Calculated properties

compound; system; method; remark; log10 of the reaction probability per collision from the gas (300 °C, if the layer doesn't block it)
CH₃CH₂I* decomposition to C₂H₅* + I* over Mo(110) in the presence of coadsorbed ethylcyclopentadienyl (EtCp) at 2.3 nm⁻²; 1.75 nm² surface supercell; harmonic transition-state theory on r²SCAN+rVV10//rev-vdW-DF2; "the same calculation in rev-vdW-DF2 missed its lab check on clean surfaces' barriers; the barrier may be too high, as the path starts above the reactants' lowest state; the barrier may be too low, as DFT didn't follow the whole path; any barrier to entering the layer is left out"; 0.0
dissociation of adsorbed CH₃CH₂OH into adsorbed CH₂CH₂OH and H on the Ru(0001) surface precovered with 1.9 MeCp ligands per nm²; 1.59 nm² surface supercell; harmonic transition-state theory on optB88-vdW//rev-vdW-DF2; "the same calculation in rev-vdW-DF2 missed its lab check on clean surfaces' barriers; any barrier to entering the layer is left out"; -5.6
dissociation of adsorbed HCOOH into adsorbed HCOO and H on the Rh(111) surface precovered with 1.9 MeCp ligands per nm²; 1.57 nm² surface supercell; harmonic transition-state theory on optB88-vdW//rev-vdW-DF2; "the same calculation in rev-vdW-DF2 missed its lab check on clean surfaces' barriers; any barrier to entering the layer is left out"; 0.0
reaction Ir(EtCp)(CO)2* → Ir(cyclo[C(CHCH3)CHCHCHCH])(CO)2* + H* on Ir(111) precovered with 5.6 CO per nm²; 1.61 nm² surface supercell; harmonic transition-state theory on r²SCAN+rVV10//rev-vdW-DF2; "the same calculation in rev-vdW-DF2 missed its lab check on clean surfaces' barriers; any barrier to entering the layer is left out; may be too fast, as any rise to the separated fragments isn't counted"; 0.0